{"formula": "HgScAu", "sg": "Cmcm", "xc": "PBEsol", "formation energy [eV/atom]": -0.64}
{"formula": "GdSiO", "sg": "C2/m", "xc": "PBEsol", "maximum spin magnetic moment on a single atom [Bohr magnetons]": 6.724}
{"formula": "titanite-type CaGe2O5", "sg": "C2/c", "xc": "r2SCAN", "E_onset (α = 10 μm⁻¹) [eV]": 5.049, "reflectivity at 589 nm [%]": 9.728, "index of refraction n for 589 nm light": 1.907, "extinction coefficient at 589 nm": 0.000, "index of refraction n for 193 nm light": 2.176, "extinction coefficient at 193 nm": 0.381}
{"formula": "Bi2GeO5", "sg": "Cmc2_1", "xc": "B3PW91", "computed energy gap [eV]": 4.05, "expt.": "Bi2GeO5 (orthorhombic, Cmc21): optical gap 3.35 eV (powder, nanostructure, from absorption edge near 370 nm, nanosheet microflowers, UV-vis diffuse reflectance)"}
{"formula": "M'-lutetium tantalate", "sg": "P2/c", "case": "-0.75% biaxial strain in the (010) plane", "xc": "HSE06+BSE", "remark": "doubtful", "lowest direct exciton binding energy [eV]": 1.091, "optical gap (lowest bright exciton) [eV]": 5.227, "E_onset (α = 10 μm⁻¹) [eV]": 5.293, "reflectivity at 589 nm [%]": 14.14, "index of refraction n for 589 nm light": 2.206}
{"formula": "Na2InBO4", "sg": "I-4", "xc": "r2SCAN", "CBM effective mass [m_0]": 0.43}
{"formula": "RbLi2CrO4", "sg": "I-42m", "case": "spins alternating (001) planes", "xc": "vdW-DF-cx", "remark": "doubtful: it includes the strain energy of another functional's geometry", "total energy with respect to the ferromagnetically initialized calculation [meV per Cr atom]": -0.64}
{"formula": "Hf2V3Rh", "sg": "R-3m", "xc": "HSE06", "mean density of states in a window of roughly ±0.2 eV centred on EF [states/eV per atom]": 0.281, "Hill shear modulus [GPa]": 82.04, "isotropic Young's modulus in the Voigt–Reuss–Hill (VRH) scheme [GPa]": 215.3, "elastic stiffness coefficient c11 [GPa]": 281.1, "elastic stiffness coefficient c12 [GPa]": 128.3, "elastic stiffness coefficient c13 [GPa]": 148.1}
{"formula": "Sc4ZrN5", "sg": "I4/m", "case": "-1% biaxial strain in the (100) plane", "xc": "r2SCAN+SOC", "computed energy gap [eV]": 0.00}
{"formula": "C7H8Se", "sg": "P2_1", "case": "at 2 GPa", "xc": "r2SCAN+D3(BJ)+SOC", "atomic volume [Å³ per atom]": 9.2}
{"formula": "SrCaIrAuIn4", "sg": "P1", "case": "-1% biaxial strain in the (001) plane", "xc": "PBEsol", "atomic volume [Å³ per atom]": 23.1}
{"formula": "WAgCoCu", "sg": "F-43m", "xc": "HSE06", "remark": "doubtful: it includes the strain energy of another functional's geometry", "formation energy [eV/atom]": 0.68}
{"formula": "Ta4AlSn", "sg": "I422", "xc": "LDA", "computed energy gap [eV]": 0.00}
{"formula": "Ta2W2Co", "sg": "I4/mmm", "xc": "HSE06", "remark": "not the ground state", "mean density of states in a window of roughly ±0.2 eV centred on EF [states/eV per atom]": 0.352, "electron spin polarization in an energy window around EF [%]": 45.24, "Hill shear modulus [GPa]": 118.3, "isotropic Young's modulus in the Voigt–Reuss–Hill (VRH) scheme [GPa]": 306.4, "elastic stiffness coefficient c11 [GPa]": 419.7, "elastic stiffness coefficient c12 [GPa]": 177.6}
{"formula": "CrAsSe4", "sg": "C2/m", "case": "spins parallel", "xc": "rev-vdW-DF2", "magnetic moment per atom [Bohr magnetons per atom]": 0.31}
{"formula": "Sb2InSe4Cl", "sg": "C2/m", "xc": "PET-OMat-S (machine-learned potential)", "remark": "doubtful: it relaxed to a cell whose proportions differ from the given one's by over 8%", "bulk modulus B0 [GPa]": 24}